Computed values

GGA-PBE run on Ba3SrSn4O12 (P-42m, no. 111) (remark: doubtful: the cell and its end members may not have kept one structure) finished: SrSnO3–BaSnO3 mixing energy (I4/mcm endmembers as reference) = 5.471 meV/atom